DFT results

Q: What does LAK on r²SCAN geometries give for a Ga atom (bonded to 4 O; 3.93 Å from the defect) at an O vacancy holding one H (charge +1; as H on metal; the missing O was bonded to 3 Ga; nearest metals Ga at 1.6 Å, Ga at 2.8 Å, Ga at 3.0 Å, Ga at 3.1 Å and Ga at 3.3 Å) in non-crystalline Ga2O3 (remark: such values missed their lab check; a learned potential made the glass)?
A: The ⁷¹Ga quadrupolar coupling constant C_Q is 15.4 MHz.

Task: estimate the LAK on r²SCAN geometries result for a Ga atom (neighbours O at 1.82, 1.88 and 1.94 Å; H at 1.52 Å; nearest metal Zn at 2.77 Å; 1.52 Å from the defect) at an O vacancy holding one H (charge -1; as H on metal; the missing O was bonded to 1 In, 1 Ga and 1 Zn; nearest metals In at 1.7 Å, Ga at 1.8 Å, Ga at 2.7 Å, Ga at 3.1 Å and In at 3.7 Å) in amorphous In-Ga-Zn oxide (In:Ga:Zn = 3:2:1) (remark: such values missed their lab check; a learned potential made the glass; metals trap two of the electrons, and in HSE06 such forms are almost never as stable as charge +1; includes a lasting rearrangement of the glass).
Answer: ⁷¹Ga quadrupolar coupling constant C_Q -37.8 MHz and electric field gradient asymmetry parameter 0.75

Q: What does LAK on r²SCAN geometries give for a Ga atom (with a share of the trapped electrons; neighbours O at 1.89, 1.94 and 1.95 Å; nearest metal Ga at 2.60 Å; 2.54 Å from the defect) at interstitial H (charge -1; as a hydroxyl; nearest metals Ga at 2.4 Å, Ga at 2.4 Å, Ga at 2.5 Å, In at 2.6 Å and Ga at 2.8 Å) in amorphous In-Ga-Zn-O (In:Ga:Zn = 1:4:1) (remark: such values missed their lab check; a learned potential made the glass; metals trap two of the electrons, and in HSE06 such forms are almost never as stable as charge +1; includes a lasting rearrangement of the glass)?
A: The ⁷¹Ga quadrupolar coupling constant C_Q is 34.8 MHz and the electric field gradient asymmetry parameter is 0.47.

Q: What does r²SCAN give for a Ga atom (bonded to 5 O; 2.85 Å from the defect) at interstitial H (charge +1; as a hydroxyl; nearest metals Ga at 2.4 Å, Ga at 2.5 Å, Ga at 2.9 Å, Ga at 3.1 Å and Zn at 3.3 Å) in amorphous gallium zinc oxide with an atomic Ga:Zn ratio of 5:1 (remark: such values missed their lab check; a learned potential made the glass)?
A: The ⁷¹Ga quadrupolar coupling constant C_Q is 23.0 MHz and the electric field gradient asymmetry parameter is 0.85.

Task: estimate the HSE06 on r²SCAN geometries result for a Ga atom (bonded to 5 O; 2.85 Å from the defect) at an O vacancy holding two H (charge +2; as one H on metal and a hydroxyl; the missing O was bonded to 3 Ga; nearest metals Ga at 1.8 Å, Ga at 2.3 Å, Ga at 2.7 Å, Ga at 3.0 Å and Ga at 3.0 Å) in amorphous indium gallium oxide with an atomic In:Ga ratio of 1:2 (remark: such values missed their lab check; a learned potential made the glass).
Answer: ⁷¹Ga quadrupolar coupling constant C_Q -11.0 MHz

Q: What does r²SCAN with semicore states give for a Ga atom (bonded to 5 O at 1.88 to 2.06 Å) in amorphous indium gallium oxide with an atomic In:Ga ratio of 1:5 (defect-free quenched configuration #5) (remark: such values missed their lab check; a learned potential made the glass)?
A: The ⁷¹Ga quadrupolar coupling constant C_Q is 19.7 MHz.

Q: What does LAK on r²SCAN geometries give for a Ga atom (bonded to 4 O; 2.68 Å from the defect) at an O vacancy holding one H (charge +1; as H on metal; the missing O was bonded to 3 In and 1 Ga; nearest metals In at 2.3 Å, In at 2.4 Å, Ga at 2.4 Å, In at 2.5 Å and Ga at 2.8 Å) in amorphous In-Ga-Zn-O (In:Ga:Zn = 2:3:1) (remark: such values missed their lab check; a learned potential made the glass)?
A: The ⁷¹Ga quadrupolar coupling constant C_Q is -16.8 MHz.

Q: What does LAK on r²SCAN geometries give for a Ga atom (bonded to 4 O; 3.62 Å from the defect) at an O vacancy holding two H (charge +2; as one H on metal and a hydroxyl; the missing O was bonded to 2 Ga and 2 Zn; nearest metals Ga at 1.7 Å, Ga at 2.3 Å, Zn at 2.4 Å, Zn at 2.5 Å and Ga at 3.5 Å) in amorphous Ga-Zn oxide (Ga:Zn = 2:1) (remark: such values missed their lab check; a learned potential made the glass)?
A: The ⁷¹Ga quadrupolar coupling constant C_Q is -14.1 MHz.

Q: What does HSE06 on r²SCAN geometries give for a Ga atom (bonded to 4 O; 3.42 Å from the defect) at interstitial H (charge -1; as a hydroxyl; nearest metals Ga at 2.4 Å, Ga at 2.7 Å, Ga at 2.7 Å, Zn at 2.7 Å and Zn at 2.7 Å) in amorphous In-Ga-Zn-O (In:Ga:Zn = 1:3:2) (remark: such values missed their lab check; a learned potential made the glass; metals trap two of the electrons, and in HSE06 such forms are almost never as stable as charge +1; includes a lasting rearrangement of the glass; the sign means little, as η is near 1)?
A: The ⁷¹Ga quadrupolar coupling constant C_Q is -9.2 MHz.

Q: What does r²SCAN give for a Ga atom (bonded to 5 O; 2.64 Å from the defect) at an O vacancy holding one H (charge -1; as H on metal; the missing O was bonded to 2 Ga and 1 Zn; nearest metals Ga at 1.2 Å, Ga at 1.7 Å, Zn at 2.7 Å, Ga at 3.5 Å and Zn at 3.6 Å) in amorphous gallium zinc oxide with an atomic Ga:Zn ratio of 1:1 (remark: such values missed their lab check; a learned potential made the glass; metals trap two of the electrons)?
A: The ⁷¹Ga quadrupolar coupling constant C_Q is -22.4 MHz and the electric field gradient asymmetry parameter is 0.61.